Simulation summary

[r2SCAN] amorphous InGaZnO4 cooled from the melt at 270 K/ps, O atom (bonded to 3 In, 1 Ga and 1 Zn; to 2 In, 1 Ga and 1 Zn without the defect; 3.11 Å from the defect) at an O vacancy holding two H (charge 0; as two H on metals; the missing O was bonded to 1 In, 1 Ga and 2 Zn; nearest metals Ga at 1.9 Å, Zn at 2.1 Å, Zn at 3.1 Å, In at 3.3 Å and In at 3.4 Å) (remark: not checked against measurements; a learned potential made the glass; includes a lasting rearrangement of the glass; with the core hole its sign may differ): initial-state O 1s binding energy relative to the average for oxygen in the defect-free film = 0.27 eV, initial-state chemical shift of the O 1s XPS binding energy from the same atom's defect-free value = 0.08 eV